DFT results

compound & space group & functional & remark & energy of formation [eV/atom] \\
\hline
Hf2RuCu & Fm-3m & LDA & - & -0.38 \\
intermetallic CrCu$_8$ & I4/mmm, no. 139 & PBEsol & - & 0.12 \\
Be$_3$Sn$_3$Se$_4$Te$_2$ & P3m1, no. 156 & PBEsol & - & -0.30 \\
Al$_3$In$_2$As$_4$Sb & R3m, no. 160 & HSE06 & doubtful: it includes the strain energy of another functional's geometry & -0.44 \\